First-principles data

With r2SCAN+rVV10, we obtain for Sm(NH2SO3)3·H2O in P-1 (remark: 4f levels left out) a gap slope with pressure of 11.8 meV/GPa, a calculated gap slope with log volume of -0.36 eV, a calculated least direct gap slope with log volume of -0.49 eV and a hydrostatic bulk modulus of 30.8 GPa.

Calculations on PtCoF6 in R-3 with r2SCAN+U yield a gap slope with pressure of 17.5 meV/GPa, a calculated gap slope with log volume of -0.69 eV, a calculated least direct gap slope with log volume of -0.25 eV, a log moment slope with log volume of -0.01 and a hydrostatic bulk modulus of 39.7 GPa.

Calculations on MgMn2F6 in R-3 with r2SCAN+U yield a gap slope with pressure of 4.3 meV/GPa, a calculated gap slope with log volume of -0.08 eV, a calculated least direct gap slope with log volume of 0.07 eV, a log moment slope with log volume of 0.00 and a hydrostatic bulk modulus of 18.5 GPa.

With r2SCAN+rVV10, we obtain for C11H14N2O5 in P21 a gap slope with pressure of -34.4 meV/GPa, a calculated gap slope with log volume of 0.34 eV, a calculated least direct gap slope with log volume of 0.21 eV and a hydrostatic bulk modulus of 10.0 GPa.

With r2SCAN, we obtain for Mg2SiS4 in I-42m a gap slope with pressure of -28.8 meV/GPa, a calculated gap slope with log volume of 1.13 eV and a hydrostatic bulk modulus of 39.0 GPa.

With r2SCAN, we obtain for Ag2Hg2Te3O12 in P21/c a gap slope with pressure of -16.9 meV/GPa, a calculated gap slope with log volume of 1.10 eV, a calculated least direct gap slope with log volume of 1.10 eV and a hydrostatic bulk modulus of 65.1 GPa.

With r2SCAN+rVV10, we obtain for BaSeS3 in Pnma a gap slope with pressure of -62.3 meV/GPa, a calculated gap slope with log volume of 1.88 eV and a hydrostatic bulk modulus of 30.1 GPa.

With r2SCAN+rVV10, we obtain for C10H8Cl2Cu2N2 in P21/c a gap slope with pressure of 41.8 meV/GPa, a calculated gap slope with log volume of -0.78 eV, a calculated least direct gap slope with log volume of -0.51 eV and a hydrostatic bulk modulus of 18.7 GPa.